Calculated properties

Calculations on a neutral H interstitial in KCdSbCl6 [P312] (27-atom cell) with DFT-PBEsol yield a total spin magnetic moment of the cell of 1 μB and a maximum site-projected spin moment of 0.401 μB.
With DFT-r2SCAN, we obtain for the Zn$_\text{Al}$ defect (site 2 of 4) in kyanite (Al$_{2}$SiO$_{5}$) (1 in 8) a total spin magnetic moment of the cell of 1 μB and a maximum site-projected spin moment of 0.323 μB.
With BLYP, we obtain for the V$_\text{Sb}^{×}$ defect (next to 1 Al and 3 In) in ordered In$_{0.75}$Al$_{0.25}$As$_{0.5}$Sb$_{0.5}$ [P1, #1] (32-atom cell) (remark: doubtful) a total spin magnetic moment of the cell of 0.499 μB and a maximum site-projected spin moment of 0.087 μB.
With optPBE-vdW, we obtain for the As$_\text{Te}$ defect (site 1 of 2) in ordered AgGaS$_{0.5}$Te$_{1.5}$ [C2, #5] (1 in 12) (remark: doubtful: the moment doesn't fit the electron count, so bands are partly filled on this k-mesh) a total spin magnetic moment of the cell of 0.889 μB and a maximum site-projected spin moment of 0.182 μB.
Calculations on the V$_\text{Lu}^{×}$ defect in Cs$_{2}$LuAgCl$_{6}$ [Fm$\bar{3}$m, #225] (40-atom cell) with optB88-vdW (remark: doubtful: the moment doesn't fit the electron count, so bands are partly filled on this k-mesh) yield a total spin magnetic moment of the cell of 0.789 μB and a maximum site-projected spin moment of 0.094 μB.
Calculations on F substituting for O in Na2SO3 [P-3] (1 in 18) with r2SCAN+rVV10 yield a total spin magnetic moment of the cell of 1 μB and a maximum site-projected spin moment of 0.197 μB.
With DFT-PBEsol, we obtain for Pt substituting for Be in BeO [P42/mnm] (1 in 32) a total spin magnetic moment of the cell of 2 μB and a maximum site-projected spin moment of 0.994 μB.
With DFT-PBEsol, we obtain for the Se$_\text{I}$ defect in Rb$_{2}$N$_{3}$I [P4/mbm, #127] (1 in 8) a total spin magnetic moment of the cell of 1 μB and a maximum site-projected spin moment of 0.779 μB.
Calculations on erbium incorporated on the indium sublattice in indium antimonide [P3m1] (sublattice concentration 1/18) with DFT-PBEsol (remark: doubtful) yield a total spin magnetic moment of the cell of 2.566 μB and a maximum site-projected spin moment of 2.556 μB.
Calculations on the Sb$_\text{Ti}$ defect in Hf$_{2}$TiSiO$_{8}$ [I$\bar{4}$m2, #119] (1 in 4) with AM05 yield a total spin magnetic moment of the cell of 1 μB and a maximum site-projected spin moment of 0.280 μB.
With DFT-PBEsol, we obtain for the Ga$_\text{Ge}$ defect in Zn$_{2}$GeO$_{4}$ [I4$_{1}$/amd, #141] (1 in 4) (remark: doubtful: the moment doesn't fit the electron count, so bands are partly filled on this k-mesh) a total spin magnetic moment of the cell of 0.881 μB and a maximum site-projected spin moment of 0.087 μB.
With DFT-r2SCAN, we obtain for the Cr$_\text{Fe}$ defect in PdFeCl$_{4}$ [I$\bar{4}$, #82] (1 in 4) (remark: doubtful) a total spin magnetic moment of the cell of 14.07 μB.
With rVV10, we obtain for the V$_\text{O}^{×}$ defect (site 3 of 4) in HFeO$_{2}$ [P1, #1] (32-atom cell) a total spin magnetic moment of the cell of 0.000 μB and a maximum site-projected spin moment of 3.560 μB.
Calculations on Ag substituting for Fe (site 1 of 6) in Fe6CoNi3 [P4mm] (16.7% Ag) with DFT-HSE06 yield a total spin magnetic moment of the cell of 19.83 μB and a maximum site-projected spin moment of 3.421 μB.
With r2SCAN+D3(BJ)-ATM, we obtain for the Ca$_\text{Na}$ defect (next to 4 F and 2 H) in Na$_{4}$HF$_{3}$ [Pm$\bar{3}$m, #221] (1 in 16) (remark: doubtful) a total spin magnetic moment of the cell of 0.001 μB and a maximum site-projected spin moment of 0.000 μB.
Calculations on the Rh$_\text{Co}$ defect in AgCoF$_{4}$ [P2/m, #10] (1 in 4) with DFT-PBEsol yield a total spin magnetic moment of the cell of 4.081 μB and a maximum site-projected spin moment of 2.897 μB.